We ran PBEsol+DMFT on Ni substituting for Ge in post-perovskite MgGeO3 in Cmcm (1 in 6) and found that its largest long-lived d-shell local moment in the paramagnetic state is 0.000 Bohr magnetons and its largest instantaneous d-shell moment m_inst is 1.170 Bohr magnetons. When Cu-site Fe (Fe_Cu) in Cu4ZrYSi4 in No. 123 (25% Fe) is calculated with r2SCAN, the DOS near E_F (about ±0.4 eV) is 0.343 states/eV per atom, the spin polarization P close to the Fermi level is -16.30 %, the total spin magnetic moment of the cell is 1.639 Bohr magnetons and the largest on-site spin moment is 1.833 Bohr magnetons. We ran rMS-RPBEl on a (101) slab of Cu2Ag5 in No. 139 (11.3 Å film) (remark: doubtful: it includes the strain energy of another functional's geometry) and found that its surface formation energy is 1.0 J m⁻². We ran PBEsol on Mo8Rh4AlNi3 in I4/mmm and found that its V/N is 14 Å^3/atom.